r2SCAN+rVV10 gives the reaction O-SiMe2Cl* + O3 → O-SiMeCl(OOOMe)* (oxidant's insertion; following O-H* + SiMe2Cl2 → O-SiMe2Cl* + HCl; the grafted Si is bonded to one O of the surface) on α-cristobalite SiO2(101) with 4.9 single silanols per nm² (1.63 nm² cell) a transition-state interatomic distance of the Si–O bond made in the reaction of 1.86 Å, a transition-state interatomic distance of the C–O bond made in the reaction of 2.99 Å, a transition-state interatomic distance of the Si–C bond broken in the reaction of 2.08 Å and a lower bound on the imaginary frequency of the transition state of 219 1/cm.